Simulation summary

Task: estimate the PBEsol result for SrCaAg2As2 (P-3m1).
Answer: ΔH_f -0.78 eV/atom

Task: estimate the LDA result for KMgCuSe2 (P2/c) (remark: doubtful: it includes the strain energy of another functional's geometry).
Answer: ΔH_f -0.88 eV/atom

Q: What does PBEsol give for Mg2NiAl3 (P6_3/mmc)?
A: The ΔH_f is -0.24 eV/atom.

Task: estimate the r2SCAN+rVV10 result for wurtzite-stannite copper cadmium germanium selenide.
Answer: ΔH_f -0.40 eV/atom

Q: What does HSE06 give for In3NP2 (Imm2) (remark: doubtful: it includes the strain energy of another functional's geometry)?
A: The ΔH_f is -0.10 eV/atom.

Q: What does MACE-MPA-0 (machine-learned potential) give for Sr2CaO3 (Fddd)?
A: The ΔH_f is -2.91 eV/atom.

Q: What does rVV10 give for Ga6N3P2As (C222) (remark: doubtful: it includes the strain energy of another functional's geometry)?
A: The ΔH_f is -0.25 eV/atom.

Q: What does r²SCAN give for Ru3Co6Cu5 (P3m1) (remark: doubtful)?
A: The ΔH_f is 0.16 eV/atom.